Calculated properties

hafnium monosilicide (Cmcm) / r²SCAN, intrinsic part, bands filled at 300 K / unconventional spin Hall conductivity (r²SCAN, spin polarisation along the spin flow): 156 ħ/e S/cm / σSH (r2SCAN): -872 ħ/e S/cm
Ba4Mg (I4/mmm) / r²SCAN, intrinsic part, bands filled at 300 K (remark: without its moments) / unconventional spin Hall conductivity (r²SCAN, spin polarisation along the spin flow): 155 ħ/e S/cm / σSH (r2SCAN): 319 ħ/e S/cm